First-principles data

α-cristobalite SiO2(101) surface with 4.9 single silanol groups per nm², band of the O-H stretch of weakly hydrogen-bonded OH bonded to Si (the lower in wavenumber of 2 such; 3 modes per cell) at the reacting site before the step O-SiMe3* + AlCl3 → O-AlCl2* + SiMe3Cl (earlier: SiMe3(NMe2) binds at O-H and loses NMe2 as HNMe2), cell covering 1.6 square nanometres / rev-vdW-DF2 (remark: not checked against measurements) / infrared intensity (per cell, field normal to the surface): 46 km/mol